Simulation summary

Calculations on the (100) surface of PdAs2 [Pa-3] (sites: 1) with RPA, on RPBE's structures yield an oxygen adsorption energy in the random phase approximation of 1.27 eV, an OH adsorption energy (RPA) of 0.18 eV and an adsorption energy difference (O minus OH) in the random phase approximation of 1.10 eV.